SOGGA gives GaHf3O (Cmcm) a heat of formation of -1.38 eV atom⁻¹.
r²SCAN gives Pt3SSe3Te2 (Cm) an average DOS within approximately ±0.4 eV of the Fermi level of 0.215 states/eV per atom.
rVV10 predicts that CuRhCa3(001) (Pmmn) (film thickness 12.9 Å) has an average DOS within approximately ±0.2 eV of the Fermi level of 0.430 states/eV per atom.
r²SCAN predicts that Sr3Al3Ge2NbO14 (P321) has a mean atomic volume of 13.2 Å^3/atom.
r2SCAN+D3(BJ) gives a sheet of SbS2 (C2/m) (1 layer) a cleavage energy E_cl of 0.51 J m⁻².
SevenNet-0 (machine-learned potential) predicts that a neutral missing lanthanum atom (VLa) in Sn4Pt3La2Mg (P-4m2) (30-atom cell, μ_i = μ_i(pure element)) has an E_f of 3.36 eV.
GAM predicts that AgCa2(10-10) (P-62m) (film thickness 21.2 Å) has a theoretical bandgap energy of 0.00 eV.
PET-OMAD-S+D3(BJ) (machine-learned potential) gives CdMgTe2(010) (Cm) (film thickness 11.4 Å) a surface energy of 0.52 J m⁻².
GGA-PBEsol gives SnZnAgNaS4 (I-4) a shear modulus (VRH average) of 14.81 GPa, a Hill Young's modulus E_H of 40.55 GPa, a highest Γ-point phonon frequency of the simulation cell of 336.0 cm^-1, a ΔE_mix vs. I-42m Ag2ZnSnS4 and I-42m Na2ZnSnS4 of 1.206 meV atom⁻¹, a ν_VRH of 0.369 and a polycrystalline longitudinal sound velocity of 4.238 km/s.
HSE06 predicts that the (001) surface of MoCo2 (Cmcm) (6.1 Å film) has an average DOS within approximately ±0.2 eV of the Fermi level of 0.499 states/eV per atom, an electron spin polarization in an energy window around E_F of 30.89 % and a max. atomic spin moment m_s of 1.967 μ_B.
HSE06 gives Tl substituting for Cd in CdIn2O4 (I41/amd) (1 in 4) a theoretical largest gap near E_F of 1.413 eV and a theoretical HOMO-LUMO gap of 0.000 eV.
HISS predicts that BiLuO4(010) (P2/c) (film thickness 10.8 Å) (remark: doubtful: the cells may differ in a second way, such as a distortion that only some of them made, so their differences needn't come from the stated change) has a CBM depth below vacuum of 5.65 eV.